Relaxed structures from a DFT study of interstitial H near the interface of SiO2 on the polar faces of 4H-SiC (model 3)

They can include metastable forms and reference structures, such as a clean host or a free molecule. Learned potentials proposed many of the starting structures, and made any amorphous part.

A periodic cell (C91H9O62Si119, charge +1), relaxed in r2SCAN:
281
Lattice="11.0972 0 0 -0.4268 11.089 0 -0.2774 0.1456 26.3739" pbc="T T T"
C 4.131 4.499 0.588
C 3.279 7.488 0.576
C 0.044 0.056 0.733
C 8.038 0.792 0.655
C 5.036 1.529 0.68
C 1.965 2.187 0.734
C 10.135 3.015 0.712
C 7.142 3.766 0.661
C 1.16 5.223 0.726
C 6.319 6.711 0.742
C 5.514 9.649 0.66
C 9.303 5.968 0.776
C 0.338 8.176 0.773
C 8.514 8.986 0.803
C 2.421 10.414 0.826
Si 3.723 2.755 1.211
Si 2.872 5.742 1.241
Si 9.777 1.265 1.254
Si 6.745 2.03 1.289
Si 0.731 3.5 1.314
Si 8.854 4.244 1.302
Si 5.857 4.983 1.282
Si -0.099 6.458 1.345
Si 8.036 7.206 1.321
Si 5.019 7.944 1.277
Si 7.179 10.188 1.348
Si 4.196 10.888 1.259
Si 2.034 8.661 1.352
Si 10.233 9.449 1.384
Si 1.63 0.548 1.601
C 3.729 2.762 3.148
C 9.735 1.279 3.187
C 6.733 2.024 3.185
C 0.751 3.5 3.213
C 8.861 4.238 3.203
C 5.867 4.981 3.177
C 2.89 5.73 3.161
C -0.092 6.46 3.235
C 8.024 7.217 3.213
C 5.018 7.943 3.181
C 2.044 8.669 3.245
C 7.172 10.167 3.225
C 4.175 10.892 3.182
C 10.181 9.427 3.267
C 1.62 0.547 3.395
Si 6.307 0.301 3.829
Si 8.445 2.511 3.82
Si 5.443 3.257 3.8
Si 2.463 3.998 3.801
Si 10.571 4.737 3.843
Si 7.583 5.476 3.818
Si 4.592 6.215 3.801
Si 1.615 6.944 3.843
Si 6.735 8.436 3.82
Si 3.75 9.174 3.831
Si 3.35 1.051 3.866
Si 0.316 1.795 3.889
Si 9.733 7.698 3.859
Si 0.77 9.892 3.92
Si 8.886 10.656 3.854
C 6.307 0.296 5.731
C 8.443 2.513 5.727
C 5.448 3.256 5.708
C 2.466 3.992 5.715
C 10.579 4.741 5.746
C 7.584 5.476 5.723
C 4.596 6.216 5.708
C 1.617 6.951 5.746
C 6.741 8.432 5.721
C 3.749 9.177 5.736
C 3.335 1.047 5.761
C 0.327 1.79 5.777
C 9.729 7.695 5.759
C 0.762 9.909 5.801
C 8.877 10.65 5.754
Si 6.73 2.024 6.339
Si 8.87 4.243 6.347
Si 5.875 4.981 6.334
Si 2.892 5.707 6.322
Si 5.04 7.942 6.308
Si 1.617 0.558 6.395
Si 9.719 1.287 6.374
Si 3.749 2.773 6.358
Si 0.761 3.514 6.375
Si -0.09 6.464 6.377
Si 8.019 7.198 6.354
Si 2.039 8.681 6.356
Si 10.147 9.416 6.4
Si 7.166 10.155 6.356
Si 4.179 10.9 6.368
C 6.724 2.019 8.228
C 3.736 2.776 8.249
C 8.877 4.249 8.235
C 5.867 4.984 8.23
C 2.894 5.717 8.239
C 8.024 7.203 8.245
C 5.056 7.945 8.225
C 7.166 10.143 8.25
C 1.611 0.552 8.297
C 9.723 1.281 8.255
C 0.77 3.516 8.273
C -0.08 6.475 8.28
C 2.043 8.684 8.273
C 10.155 9.419 8.299
C 4.166 10.894 8.259
Si 3.355 7.452 8.613
Si 7.162 3.75 8.835
Si 10.992 0.059 8.932
Si 8.014 0.786 8.86
Si 5.008 1.541 8.872
Si 2.044 2.282 8.923
Si 10.15 3.004 8.876
Si 4.164 4.485 8.893
Si 1.181 5.236 8.917
Si 9.305 5.977 8.882
Si 6.33 6.697 8.861
Si 0.328 8.195 8.946
Si 8.449 8.916 8.918
Si 5.457 9.679 8.877
Si 2.466 10.41 8.922
H 2.599 7.215 10.14
C 7.995 0.768 10.734
C 7.156 3.755 10.701
C 6.306 6.711 10.739
C 10.976 0.065 10.844
C 4.989 1.532 10.758
C 2.039 2.287 10.835
C 10.143 2.993 10.758
C 4.136 4.489 10.796
C 1.18 5.241 10.829
C 9.315 5.984 10.77
C 8.448 8.904 10.834
C 5.43 9.646 10.761
C 2.447 10.402 10.824
C 0.336 8.213 10.878
C 3.24 7.415 11.017
Si 6.717 2.021 11.291
Si 8.875 4.246 11.32
Si 5.87 4.98 11.32
Si 9.658 1.292 11.433
Si 0.729 3.508 11.428
Si 8.019 7.16 11.443
Si 5.037 7.923 11.386
Si 7.149 10.139 11.392
Si 4.164 10.893 11.403
Si 1.593 0.563 11.455
Si 3.754 2.768 11.485
Si -0.094 6.479 11.483
Si 10.135 9.442 11.526
Si 2.854 5.629 11.586
Si 1.997 8.748 11.594
C 6.706 2.001 13.1
C 8.897 4.258 13.142
C 5.846 4.989 13.134
C 1.592 0.589 13.337
C 0.699 3.519 13.31
C 5.002 7.881 13.259
C 7.125 10.112 13.263
C 4.179 10.885 13.285
C 9.6 1.301 13.356
C -0.074 6.491 13.399
C 8.012 7.113 13.367
C 3.781 2.779 13.468
C 2.851 5.658 13.506
C 2.055 8.738 13.491
C 10.138 9.464 13.489
Si 6.313 0.338 13.784
Si 6.725 8.357 13.85
Si 3.346 1.022 13.939
Si 0.223 1.795 13.859
Si 8.274 2.656 13.87
Si 5.64 3.3 13.907
Si 10.502 4.761 13.907
Si 7.527 5.266 13.896
Si 4.63 6.137 13.893
Si 9.698 7.688 14.031
Si 3.843 9.17 13.989
Si 8.761 10.665 14.008
Si 2.372 3.896 14.091
Si 1.628 6.996 14.083
Si 0.777 10.007 14.112
C 7.156 3.73 15.12
O 6.434 0.558 15.397
O 0.069 1.854 15.469
O 10.205 4.837 15.533
O 4.878 5.956 15.496
H 9.68 7.654 15.512
O 6.685 8.257 15.472
O 3.4 0.833 15.558
O 4.218 9.143 15.612
O 8.442 10.681 15.638
O 2.024 3.615 15.712
O 1.741 7.195 15.712
O 0.974 10.256 15.75
H 7.162 3.724 16.206
Si 5.542 8.75 16.515
Si 7.1 11.112 16.467
Si 2.38 0.165 16.627
Si 0.976 2.63 16.555
Si 10.495 4.877 17.128
Si 4.72 6.049 17.097
Si 1.859 6.737 17.266
O 6.294 9.957 17.291
O 1.679 1.438 17.369
O 7.905 1.214 17.466
O -0.053 3.406 17.529
O 0.603 5.826 17.537
O 3.183 5.861 17.491
O 5.207 7.541 17.529
O 5.528 4.866 17.812
O 2.722 10.522 17.824
O 9.307 5.514 18.026
O 1.829 7.837 18.444
Si 7.61 1.67 18.97
O 7.051 3.183 19.022
Si 5.734 4.099 19.222
O 10.503 7.651 19.43
Si 2.588 10.525 19.442
Si 9.62 6.274 19.457
O 4.475 3.164 19.623
O 6.54 0.678 19.692
Si 0.904 8.217 19.736
O 9.01 1.607 19.781
O 1.161 9.826 19.848
O 3.844 9.612 19.922
O 8.174 6.675 20.031
O 3.074 0.934 20.07
O 10.423 5.165 20.345
O 5.979 5.211 20.364
O 5.878 7.865 20.524
Si 3.858 2.177 20.765
Si 6.769 6.549 20.809
Si 4.781 8.933 21.053
O 1.345 7.618 21.185
Si 6.29 0.598 21.307
Si 9.065 1.691 21.389
O 5.04 1.546 21.678
O 2.931 3.05 21.752
O 9.419 3.19 21.835
Si 10.364 4.494 21.815
O 5.587 10.158 21.764
O 10.143 0.66 21.997
O 7.619 1.228 21.986
O 2.801 5.7 22.092
O 3.807 8.135 22.056
Si 2.466 7.274 22.303
O 0.701 4.141 22.441
O 7.106 6.386 22.389
Si 2.303 4.253 22.619
O 9.657 5.579 22.761
O 8.744 9.637 23.245
Si 8.272 5.999 23.429
Si 9.511 11.055 23.433
O 2.012 7.594 23.865
O -0.117 11.01 24.104
O 2.718 4.188 24.203
O 8.677 7.278 24.314
Si 8.065 8.741 24.41
O 9.044 0.834 24.458
O 7.807 4.9 24.493
O 6.458 8.615 24.513
O 5.299 4.151 24.592
O 7.142 2.428 24.652
O 4.088 6.414 24.749
O 3.963 9.118 24.678
O 5.97 11.103 24.651
Si 3.173 7.737 25.039
Si 3.93 4.829 25.09
Si 7.603 0.992 25.172
Si 6.774 3.88 25.179
Si 5.392 9.676 25.174
Si 0.83 0.393 25.546
O 1.369 1.968 25.689
O 8.546 9.445 25.779
O 1.754 10.549 25.776
H 4.768 1.657 25.955
H 9.888 3.184 25.987
H 0.828 5.362 26.001
H 6.06 6.856 26.02
H 0.06 8.332 26.049
H 9.061 6.127 26.061

A periodic cell (C91H9O62Si119, charge -1), relaxed in r2SCAN:
281
Lattice="11.0972 0 0 -0.4268 11.089 0 -0.2774 0.1456 26.3739" pbc="T T T"
C 4.127 4.498 0.581
C 3.274 7.486 0.567
C 0.039 0.053 0.73
C 8.034 0.79 0.653
C 5.033 1.532 0.667
C 1.96 2.186 0.732
C 10.131 3.011 0.711
C 7.14 3.762 0.652
C 1.154 5.219 0.716
C 6.314 6.709 0.73
C 5.512 9.647 0.651
C 9.294 5.963 0.762
C 0.332 8.175 0.762
C 8.511 8.985 0.802
C 2.418 10.412 0.814
Si 3.719 2.753 1.217
Si 2.865 5.739 1.246
Si 9.774 1.264 1.265
Si 6.739 2.028 1.295
Si 0.727 3.498 1.321
Si 8.851 4.241 1.307
Si 5.856 4.98 1.28
Si -0.109 6.455 1.337
Si 8.03 7.202 1.323
Si 5.016 7.942 1.281
Si 4.192 10.893 1.254
Si 2.027 8.661 1.353
Si 10.231 9.445 1.393
Si 7.175 10.185 1.356
Si 1.629 0.546 1.604
C 3.726 2.762 3.141
C 2.885 5.729 3.147
C 9.732 1.275 3.187
C 6.73 2.022 3.181
C 0.747 3.498 3.21
C 8.856 4.234 3.199
C 5.867 4.974 3.158
C -0.106 6.456 3.211
C 8.018 7.214 3.205
C 5.013 7.942 3.167
C 2.039 8.668 3.23
C 7.167 10.165 3.222
C 4.174 10.899 3.158
C 10.177 9.424 3.264
C 1.618 0.545 3.39
Si 6.301 0.298 3.834
Si 8.441 2.508 3.827
Si 5.439 3.257 3.804
Si 2.46 4 3.816
Si 10.567 4.737 3.846
Si 7.577 5.474 3.822
Si 4.592 6.208 3.798
Si 1.599 6.941 3.836
Si 6.727 8.431 3.835
Si 3.747 9.182 3.825
Si 3.348 1.05 3.871
Si 0.316 1.793 3.898
Si 9.726 7.693 3.864
Si 0.769 9.886 3.937
Si 8.881 10.65 3.865
C 6.305 0.296 5.73
C 8.439 2.51 5.727
C 5.446 3.252 5.708
C 2.467 4.006 5.706
C 10.572 4.736 5.743
C 7.583 5.472 5.722
C 4.617 6.19 5.667
C 1.569 6.937 5.698
C 6.72 8.425 5.713
C 3.753 9.216 5.689
C 3.332 1.052 5.761
C 0.325 1.787 5.779
C 9.716 7.692 5.758
C 0.77 9.893 5.796
C 8.872 10.645 5.757
Si 6.725 2.02 6.343
Si 5.867 4.983 6.332
Si 2.901 5.781 6.348
Si 4.96 7.922 6.342
Si 1.616 0.538 6.395
Si 9.718 1.281 6.377
Si 3.736 2.785 6.358
Si 0.772 3.52 6.374
Si 8.867 4.242 6.35
Si -0.096 6.464 6.372
Si 7.998 7.206 6.356
Si 2.097 8.617 6.386
Si 10.16 9.411 6.401
Si 7.152 10.136 6.358
Si 4.173 10.896 6.366
Si 3.327 7.444 8.139
C 6.72 2.018 8.232
C 8.871 4.247 8.239
C 5.859 4.988 8.236
C 5.1 7.956 8.24
C 1.607 0.556 8.3
C 9.718 1.279 8.258
C 3.737 2.767 8.252
C 0.76 3.513 8.274
C 2.868 5.652 8.251
C -0.08 6.475 8.282
C 8.022 7.198 8.25
C 1.988 8.721 8.292
C 10.143 9.417 8.303
C 7.159 10.145 8.255
C 4.161 10.882 8.265
Si 7.152 3.755 8.835
Si 10.993 0.053 8.926
Si 8.009 0.781 8.857
Si 5 1.529 8.869
Si 2.04 2.283 8.914
Si 10.148 3.003 8.871
Si 4.146 4.487 8.897
Si 1.191 5.236 8.92
Si 9.307 5.981 8.878
Si 6.314 6.716 8.873
Si 8.441 8.915 8.912
Si 5.451 9.652 8.887
Si 2.451 10.394 8.927
Si 0.336 8.202 8.953
H 3.113 7.367 10.038
C 7.997 0.768 10.738
C 7.155 3.755 10.708
C 10.978 0.063 10.848
C 4.988 1.53 10.764
C 2.039 2.286 10.837
C 10.144 2.993 10.76
C 4.138 4.491 10.807
C 1.173 5.242 10.838
C 9.313 5.984 10.775
C 6.307 6.712 10.764
C 8.447 8.905 10.84
C 5.432 9.646 10.785
C 2.45 10.399 10.838
C 0.331 8.21 10.891
C 3.272 7.423 11.112
Si 6.716 2.02 11.287
Si 8.875 4.247 11.316
Si 5.867 4.984 11.323
Si 9.661 1.291 11.426
Si 0.734 3.513 11.423
Si 8.016 7.159 11.444
Si 5.031 7.922 11.439
Si 7.147 10.136 11.394
Si 4.164 10.887 11.407
Si 1.6 0.557 11.45
Si 3.755 2.775 11.477
Si -0.091 6.479 11.478
Si 10.139 9.437 11.522
Si 2.855 5.665 11.568
Si 2.016 8.718 11.582
C 6.71 2.001 13.103
C 8.903 4.259 13.145
C 5.85 4.99 13.146
C 1.596 0.589 13.343
C 0.705 3.518 13.315
C 5.036 7.89 13.319
C 7.134 10.115 13.278
C 4.183 10.885 13.3
C 9.607 1.304 13.358
C -0.067 6.492 13.405
C 8.023 7.115 13.383
C 3.785 2.778 13.476
C 2.857 5.658 13.519
C 2.06 8.739 13.51
C 10.143 9.466 13.498
Si 6.317 0.338 13.784
Si 3.35 1.022 13.938
Si 0.23 1.796 13.855
Si 8.28 2.656 13.866
Si 5.643 3.3 13.906
Si 10.511 4.763 13.9
Si 7.533 5.269 13.896
Si 4.635 6.142 13.901
Si 6.744 8.361 13.878
Si 9.709 7.688 14.033
Si 3.852 9.168 14.006
Si 8.77 10.67 14.008
Si 2.38 3.903 14.088
Si 1.636 6.995 14.082
Si 0.784 10.003 14.109
C 7.165 3.727 15.124
O 6.432 0.559 15.405
O 0.074 1.85 15.472
O 10.226 4.841 15.538
O 4.881 5.954 15.514
H 9.697 7.657 15.518
O 6.724 8.277 15.51
O 3.397 0.841 15.567
O 4.229 9.151 15.642
O 8.452 10.699 15.649
O 2.027 3.619 15.722
O 1.734 7.181 15.726
O 0.967 10.258 15.76
H 7.174 3.718 16.209
Si 0.98 2.63 16.55
Si 5.56 8.76 16.527
Si 7.103 11.12 16.464
Si 2.373 0.17 16.621
Si 10.511 4.874 17.124
Si 4.729 6.062 17.105
Si 1.861 6.734 17.271
O 6.303 9.973 17.313
O 1.677 1.44 17.379
O 7.897 1.227 17.471
O -0.049 3.401 17.535
O 3.196 5.88 17.525
O 5.229 7.547 17.547
O 0.615 5.814 17.577
O 5.531 4.873 17.827
O 2.714 10.528 17.828
O 9.315 5.511 18.023
O 1.821 7.844 18.448
Si 7.604 1.672 18.973
O 7.05 3.188 19.05
Si 5.73 4.104 19.23
O 10.496 7.653 19.442
Si 2.579 10.527 19.439
Si 9.621 6.269 19.45
O 4.473 3.165 19.631
O 6.529 0.684 19.697
Si 0.901 8.218 19.739
O 9.002 1.599 19.786
O 3.836 9.614 19.925
O 1.155 9.829 19.857
O 8.169 6.666 20.019
O 3.068 0.933 20.077
O 10.419 5.164 20.348
O 5.968 5.216 20.378
O 5.883 7.874 20.517
Si 3.851 2.177 20.768
Si 6.768 6.554 20.805
Si 4.777 8.932 21.048
O 1.342 7.621 21.189
Si 6.282 0.601 21.31
Si 9.059 1.686 21.393
O 5.031 1.547 21.685
O 2.92 3.049 21.75
O 9.414 3.187 21.832
Si 10.358 4.493 21.817
O 5.58 10.159 21.76
O 10.135 0.655 21.997
O 7.61 1.231 21.987
O 3.81 8.121 22.044
O 2.789 5.696 22.084
Si 2.463 7.271 22.306
O 0.694 4.137 22.442
O 7.108 6.399 22.382
Si 2.297 4.252 22.625
O 9.649 5.577 22.76
O 8.743 9.634 23.241
Si 8.264 6.001 23.431
Si 9.506 11.053 23.44
O 2.01 7.596 23.86
O -0.122 11.016 24.101
O 2.715 4.185 24.2
O 8.675 7.281 24.305
O 9.033 0.836 24.448
Si 8.058 8.743 24.411
O 7.789 4.895 24.475
O 6.451 8.615 24.493
O 7.137 2.424 24.639
O 5.292 4.146 24.582
O 5.969 11.099 24.642
O 4.077 6.408 24.731
O 3.965 9.111 24.663
Si 3.172 7.734 25.047
Si 3.927 4.827 25.098
Si 7.595 0.991 25.18
Si 6.766 3.873 25.181
Si 5.389 9.673 25.177
Si 0.824 0.393 25.553
O 1.362 1.969 25.682
O 8.533 9.449 25.773
O 1.749 10.551 25.762
H 4.767 1.671 25.942
H 9.885 3.178 25.987
H 0.824 5.351 25.991
H 9.043 6.113 26.049
H 6.058 6.854 26.009
H 0.051 8.339 26.039

A periodic cell (C91H9O62Si119, charge -1), relaxed in r2SCAN:
281
Lattice="11.0972 0 0 -0.4268 11.089 0 -0.2774 0.1456 26.3739" pbc="T T T"
C 4.127 4.51 0.593
C 3.277 7.497 0.575
C 0.04 0.067 0.73
C 8.034 0.802 0.656
C 5.032 1.54 0.683
C 1.961 2.199 0.735
C 10.133 3.027 0.713
C 7.139 3.777 0.665
C 1.158 5.235 0.728
C 6.316 6.722 0.742
C 5.511 9.658 0.659
C 9.302 5.98 0.776
C 0.335 8.187 0.773
C 8.512 8.997 0.803
C 2.418 10.424 0.822
Si 3.718 2.766 1.225
Si 9.774 1.278 1.262
Si 6.74 2.041 1.299
Si 0.729 3.513 1.324
Si 8.853 4.256 1.311
Si 5.854 4.995 1.295
Si 2.869 5.752 1.255
Si 8.033 7.217 1.328
Si 5.016 7.954 1.288
Si 4.191 10.899 1.268
Si -0.101 6.47 1.355
Si 2.031 8.672 1.359
Si 10.231 9.459 1.391
Si 7.176 10.198 1.355
Si 1.628 0.559 1.604
C 9.733 1.291 3.183
C 6.73 2.036 3.185
C 3.725 2.776 3.15
C 0.751 3.514 3.214
C 8.859 4.25 3.201
C 5.863 4.994 3.18
C 2.888 5.744 3.163
C -0.093 6.473 3.236
C 8.022 7.23 3.21
C 5.014 7.955 3.181
C 2.042 8.68 3.242
C 7.169 10.179 3.223
C 4.172 10.904 3.179
C 10.178 9.439 3.263
C 1.617 0.559 3.39
Si 6.304 0.313 3.838
Si 8.443 2.523 3.829
Si 5.44 3.27 3.812
Si 2.462 4.017 3.823
Si 7.581 5.489 3.828
Si 4.587 6.229 3.822
Si 6.731 8.447 3.833
Si 3.747 9.185 3.846
Si 3.347 1.063 3.874
Si 0.314 1.809 3.896
Si 10.569 4.75 3.853
Si 1.615 6.957 3.861
Si 9.73 7.71 3.868
Si 0.768 9.902 3.926
Si 8.883 10.668 3.861
C 6.305 0.309 5.728
C 8.44 2.526 5.724
C 5.446 3.27 5.708
C 2.467 4.018 5.725
C 10.577 4.753 5.743
C 7.584 5.489 5.719
C 4.592 6.232 5.715
C 6.734 8.444 5.719
C 3.745 9.191 5.735
C 8.875 10.663 5.748
C 3.332 1.061 5.756
C 0.324 1.805 5.771
C 1.617 6.966 5.75
C 9.726 7.708 5.756
C 0.759 9.918 5.789
Si 6.726 2.037 6.35
Si 5.872 4.998 6.344
Si 1.612 0.566 6.392
Si 9.719 1.3 6.38
Si 3.745 2.789 6.372
Si 0.763 3.53 6.388
Si 8.869 4.256 6.356
Si 2.893 5.739 6.381
Si -0.089 6.477 6.387
Si 8.014 7.213 6.361
Si 5.028 7.956 6.35
Si 2.039 8.692 6.387
Si 10.148 9.429 6.403
Si 7.164 10.164 6.362
Si 4.175 10.911 6.378
C 9.723 1.294 8.25
C 6.722 2.033 8.227
C 3.733 2.791 8.246
C 8.878 4.259 8.233
C 5.869 4.998 8.222
C 8.02 7.214 8.241
C 5.033 7.961 8.222
C 7.167 10.158 8.243
C 1.604 0.565 8.272
C 0.77 3.53 8.27
C 2.893 5.756 8.276
C -0.081 6.484 8.274
C 2.03 8.707 8.258
C 10.15 9.43 8.29
C 4.166 10.91 8.254
Si 7.159 3.767 8.839
Si 10.993 0.068 8.927
Si 8.013 0.799 8.861
Si 5 1.555 8.891
Si 2.039 2.285 8.919
Si 10.156 3.015 8.888
Si 4.158 4.509 8.901
Si 1.195 5.253 8.937
Si 9.307 5.989 8.883
Si 6.31 6.724 8.861
Si 3.324 7.502 8.867
Si 0.338 8.206 8.938
Si 8.448 8.927 8.914
Si 5.456 9.681 8.876
Si 2.456 10.425 8.908
C 8.004 0.783 10.728
C 7.165 3.766 10.698
C 6.316 6.725 10.74
C 3.357 7.67 10.722
C 10.976 0.063 10.837
C 4.983 1.543 10.765
C 2.02 2.251 10.799
C 10.147 2.988 10.759
C 4.191 4.472 10.764
C 1.138 5.234 10.818
C 9.321 5.991 10.765
C 8.457 8.91 10.825
C 5.469 9.685 10.758
C 2.448 10.441 10.803
C 0.345 8.216 10.859
H 3.12 6.665 11.059
Si 6.706 2.031 11.282
Si 8.887 4.246 11.311
Si 5.871 4.991 11.313
Si 1.597 0.565 11.44
Si 9.664 1.3 11.423
Si 8.023 7.162 11.433
Si 5.059 7.967 11.378
Si 7.165 10.159 11.38
Si 4.173 10.912 11.386
Si 3.689 2.811 11.537
Si 0.766 3.493 11.461
Si -0.076 6.48 11.47
Si 2.045 8.75 11.483
Si 10.148 9.439 11.509
Si 2.716 5.003 11.806
C 6.721 1.996 13.092
C 8.895 4.258 13.134
C 5.847 4.978 13.131
C 1.603 0.584 13.333
C 9.602 1.289 13.348
C 5.024 7.88 13.251
C 7.137 10.111 13.255
C 4.19 10.87 13.275
C 0.654 3.489 13.35
C -0.07 6.483 13.387
C 8.02 7.111 13.362
C 2.078 8.717 13.425
C 3.829 2.738 13.528
C 10.148 9.456 13.474
C 2.86 5.673 13.584
Si 6.319 0.335 13.764
Si 6.735 8.355 13.836
Si 3.369 1.001 13.949
Si 0.215 1.774 13.868
Si 8.284 2.653 13.856
Si 5.647 3.282 13.909
Si 10.5 4.75 13.902
Si 7.526 5.26 13.886
Si 4.634 6.142 13.872
Si 2.377 3.864 14.039
Si 9.708 7.68 14.014
Si 3.852 9.153 13.956
Si 8.771 10.658 13.993
Si 1.635 6.997 14.057
Si 0.798 9.984 14.066
C 7.174 3.724 15.115
O 6.437 0.551 15.386
O 0.054 1.779 15.485
O 10.213 4.848 15.539
O 4.948 5.977 15.482
H 9.687 7.656 15.497
O 6.705 8.28 15.467
O 3.406 0.782 15.572
O 4.213 9.122 15.599
O 8.451 10.675 15.634
O 2.016 3.546 15.71
O 1.664 7.226 15.705
O 0.985 10.202 15.723
H 7.178 3.717 16.201
Si 7.103 11.102 16.444
Si 0.976 2.58 16.54
Si 5.544 8.753 16.492
Si 2.366 0.118 16.608
Si 10.52 4.846 17.118
Si 4.733 6.067 17.064
Si 1.843 6.736 17.23
O 6.288 9.961 17.286
O 1.657 1.376 17.375
O 3.189 5.889 17.434
O 7.904 1.2 17.463
O -0.054 3.367 17.522
O 5.225 7.549 17.529
O 0.626 5.786 17.571
O 5.507 4.878 17.822
O 2.709 10.483 17.823
O 9.328 5.479 18.031
O 1.822 7.821 18.437
Si 7.599 1.663 18.954
O 7.029 3.173 19.018
Si 5.717 4.098 19.213
Si 9.629 6.248 19.447
O 10.501 7.633 19.442
Si 2.577 10.508 19.431
O 4.461 3.162 19.631
O 6.533 0.671 19.69
Si 0.907 8.197 19.728
O 8.992 1.614 19.783
O 3.835 9.603 19.931
O 1.156 9.807 19.859
O 8.177 6.648 20.019
O 3.066 0.918 20.068
O 5.975 5.197 20.372
O 10.426 5.155 20.362
O 5.887 7.857 20.517
Si 3.846 2.163 20.76
Si 6.773 6.536 20.796
Si 4.783 8.92 21.045
O 1.353 7.602 21.182
Si 6.282 0.589 21.301
Si 9.049 1.692 21.388
O 5.028 1.53 21.675
O 2.921 3.031 21.759
O 9.406 3.187 21.847
Si 10.36 4.486 21.828
O 5.589 10.146 21.758
O 10.131 0.663 21.994
O 7.605 1.225 21.986
O 2.797 5.683 22.095
O 3.82 8.109 22.051
Si 2.471 7.261 22.302
O 7.114 6.385 22.378
O 0.697 4.124 22.455
Si 2.3 4.238 22.629
O 9.659 5.57 22.78
O 8.743 9.644 23.244
Si 8.268 6.002 23.431
Si 9.505 11.065 23.436
O 2.015 7.594 23.86
O -0.123 11.029 24.103
O 2.718 4.182 24.209
O 8.673 7.289 24.302
Si 8.059 8.75 24.41
O 9.033 0.843 24.452
O 7.791 4.911 24.494
O 6.453 8.626 24.506
O 5.293 4.153 24.595
O 5.965 11.111 24.65
O 7.14 2.438 24.651
O 4.081 6.414 24.744
O 3.963 9.12 24.671
Si 3.172 7.74 25.045
Si 3.926 4.832 25.103
Si 7.596 1.002 25.18
Si 6.767 3.887 25.191
Si 5.388 9.684 25.18
Si 0.826 0.405 25.552
O 1.366 1.98 25.686
O 8.54 9.454 25.775
O 1.751 10.562 25.77
H 4.762 1.671 25.958
H 9.889 3.197 25.989
H 0.827 5.376 26.003
H 6.056 6.864 26.021
H 0.057 8.342 26.049
H 9.063 6.137 26.062
